r²SCAN gives thallous nitrite [P3₁21, trigonal] (remark: without LO-TO splitting) a highest-frequency Γ mode without LO–TO splitting of 1326 1/cm.
r2SCAN+rVV10 gives BiOS [I4/mmm, tetragonal] (remark: without LO-TO splitting) a highest-frequency Γ mode without LO–TO splitting of 520 1/cm.
r²SCAN gives Li₂P₂S₆ [C2/m, monoclinic] (remark: has imaginary modes; without LO-TO splitting) a highest-frequency Γ mode without LO–TO splitting of 644 1/cm.
r²SCAN gives Zn₂NI [Pnma, orthorhombic] (remark: without LO-TO splitting) a highest-frequency Γ mode without LO–TO splitting of 682 1/cm.